Calculated properties

α-cristobalite SiO2(101) slab bearing 4.9 single silanols (≡Si-OH) per square nanometer of surface, band of the C-C stretch of CH bonded to two C and Hf (the lower in wavenumber of 2 such; one mode per cell) at the reacting site after the step O-Hf(C5H5)(NMe2)(OH)* + H2O → O-Hf(C5H5)(OH)2* + HNMe2 (earlier: HfCp(NMe2)3 binds at O-H and loses NMe2 as HNMe2, then H2O replaces the grafted group's NMe2 with OH, releasing HNMe2), 1.6 nm² per periodic cell by PBEsol (remark: such values missed their lab check in r2SCAN+rVV10; the product may have lower forms) -> harmonic wavenumber 1133 cm^-1